Within SCAN, a sheet of 1T-TiSe2 (P-3m1) (4 layers) is found to have a density of states within about 0.2 eV of the Fermi energy of 0.225 states/eV per atom.

Within PW91, the (010) ordered Hf₀.₅Zr₀.₅Si surface (#26) (15.9 Å thick layer) is found to have a density of states within about 0.2 eV of the Fermi energy of 0.577 states/eV per atom.

The (010) surface of Al2InGaTe3Se (Immm) (5.8 Å film) was studied in r2SCAN, where its density of states within about 0.2 eV of the Fermi energy equals 0.367 states/eV per atom.

Within PBE, the (110) MnCo₂Au surface (#25) (8.6 Å thick layer) is found to have a density of states within about 0.2 eV of the Fermi energy of 0.845 states/eV per atom, a spin polarization near the Fermi level of -65.11 % and a maximum spin magnetic moment on a single atom of 3.794 μB.

the (001) FeB-type YNi surface (8.1 Å thick layer) was studied in PBE, where its density of states within about 0.2 eV of the Fermi energy equals 0.727 states/eV per atom.

Within PBE, the (11-20) surface of BaAu2 (P6/mmm) (12.0 Å film) (remark: doubtful) is found to have a density of states within about 0.2 eV of the Fermi energy of 0.269 states/eV per atom.

Within PBEsol, the (010) ordered Zr₀.₅Ti₀.₅Si surface (#26) (5.1 Å thick layer) is found to have a density of states within about 0.2 eV of the Fermi energy of 1.182 states/eV per atom.

A (001) film of NiGe (thickness ≈ 12 Å, Si substituted for the outermost Ge) was studied in LDA, where its density of states within about 0.2 eV of the Fermi energy equals 0.425 states/eV per atom.

the (100) B31 NiSi surface (10.3 Å thick layer) was studied in PBE, where its density of states within about 0.2 eV of the Fermi energy equals 0.415 states/eV per atom.

TiTaNbMo3 (Cmm2) was studied in PBE, where its density of states within about 0.2 eV of the Fermi energy equals 0.888 states/eV per atom.

the (010) BaSb₂ surface (#12) (10.3 Å thick layer) was studied in PBEsol, where its density of states within about 0.2 eV of the Fermi energy equals 0.585 states/eV per atom.

Within PBEsol, the (100) surface of GeSi2C2Sn (I-4m2) (5.2 Å film) (remark: doubtful) is found to have a density of states within about 0.2 eV of the Fermi energy of 0.507 states/eV per atom.

A (010) film of PdAuSn₈ (~12 Å thick, indexed on the ordered crystal's axes) was studied in PBE, where its density of states within about 0.2 eV of the Fermi energy equals 0.468 states/eV per atom.

When Fe (γ, Fm-3m) is measured, the ordered moment is 0.7 μB (for Fe, neutron diffraction). Fe (#225) was studied in WC (remark: doubtful), where its density of states within about 0.2 eV of the Fermi energy equals 1.602 states/eV per atom, its average v_F equals 3.786 10⁵ m/s and its maximum spin magnetic moment on a single atom equals 0.000 μB.

The (001) surface of SrCuO2 (Cmcm) (6.0 Å film) was studied in PBE, where its density of states within about 0.2 eV of the Fermi energy equals 0.725 states/eV per atom.

Within PBE, the (101) CuBi₂ surface (#140) (4.4 Å thick layer) (remark: doubtful) is found to have a density of states within about 0.2 eV of the Fermi energy of 0.279 states/eV per atom.

Within LDA, a sheet of 2H-LaBr₂ (thickness of 4 layers) is found to have a density of states within about 0.2 eV of the Fermi energy of 1.428 states/eV per atom.

the (101) BeTa₂ surface (#140) (5.7 Å thick layer) was studied in PBEsol, where its density of states within about 0.2 eV of the Fermi energy equals 1.145 states/eV per atom.

Within PBE, the (10-10) surface of NbC (P63/mmc) (6.4 Å film) is found to have a density of states within about 0.2 eV of the Fermi energy of 0.605 states/eV per atom.

The (001) surface of TiSe (Pnma) (6.3 Å film) was studied in r2SCAN, where its density of states within about 0.2 eV of the Fermi energy equals 0.793 states/eV per atom.

Within PBEsol, WGeSi (I4mm) is found to have a density of states within about 0.2 eV of the Fermi energy of 0.158 states/eV per atom and an average v_F of 5.020 10⁵ m/s.

the (112̄0) PbSiGe₂ surface (#160) (8.3 Å thick layer) was studied in PBEsol+D3(BJ) (remark: doubtful), where its density of states within about 0.2 eV of the Fermi energy equals 0.234 states/eV per atom.

Within PBEsol, Cu₂NI (#5) is found to have a density of states within about 0.2 eV of the Fermi energy of 0.689 states/eV per atom and an average v_F of 3.388 10⁵ m/s.

Within PBEsol, the (010) ordered TiGe₀.₅Si₁.₅ surface (#13) (8.3 Å thick layer) is found to have a density of states within about 0.2 eV of the Fermi energy of 0.563 states/eV per atom.